At the GGA-PBEsol level, neutral antisite Ti on the Nb sublattice (TiNb) in rhombohedral Ti₃NbCN₃ (R3m, no. 160) (32-atom cell) shows a density of states within about 0.4 eV of the Fermi energy of 0.380 states/eV per atom. At the PET-OMAD-S (machine-learned potential) level, the (010) surface of W2GeSi3 (Cmmm) (7.9 Å film) shows a surface formation energy of 2.2 J/m^2.